gas-phase dissociation Te(iPr)⁻ → Te⁻ + iPr / ωB97M-V//ωB97X-D3(BJ) (remark: not checked against measurements) / dissociation energy at 0 K 1.88 eV
gas-phase dissociation Al2Me6⁻ (rearranged) → AlMe3⁻ + AlMe3 / ωB97M-V//ωB97X-D3(BJ) (remark: not checked against measurements) / dissociation energy at 0 K 1.18 eV
breakup of the free negative ion GeClBr⁻ into GeCl and Br⁻ fragments / ωB97M-V//ωB97X-D3(BJ) (remark: not checked against measurements) / dissociation energy at 0 K 1.67 eV
gas-phase dissociation AlH(SiMe3)⁺ → AlH + SiMe3⁺ / ωB97M-V//ωB97X-D3(BJ) (remark: not checked against measurements) / dissociation energy at 0 K 1.56 eV
gas-phase dissociation Mo(NtBu)F2⁻ → MoF2⁻ + NtBu / ωB97M-V//ωB97X-D3(BJ) (remark: not checked against measurements; a ground state's spin is unsure) / dissociation energy at 0 K 4.79 eV
gas-phase dissociation AsCl2(NHMe)⁺ → AsCl(NHMe) + Cl⁺ / ωB97M-V//ωB97X-D3(BJ) (remark: not checked against measurements; the ion is at best metastable) / dissociation energy at 0 K 7.36 eV
gas-phase fragmentation of TaCl4(OH)⁺ to Cl⁺ and neutral TaCl3(OH) / ωB97M-V//ωB97X-D3(BJ) (remark: not checked against measurements) / dissociation energy at 0 K 6.70 eV
gas-phase decomposition of the IrF2(NH2)⁻ anion to NH2⁻ and neutral IrF2 / ωB97M-V//ωB97X-D3(BJ) (remark: not checked against measurements) / dissociation energy at 0 K 3.90 eV